r2SCAN gives YGa2N3 in Cmc2_1 a density of 5.67 g/cm3 and an E_coh of 5.01 eV per atom.